Calculated properties

Calculations on Ag substituting for Si in ThSi2-type YSi2 [I41/amd] (25% Ag) with r2SCAN yield a mean density of states in a window of roughly ±0.4 eV centred on EF of 0.327 states/eV per atom. With r2SCAN, we obtain for tetragonal Zn3BeSe4(100) [I-42m] (13.8 Å slab) an E_surf of 1.17 J/m^2.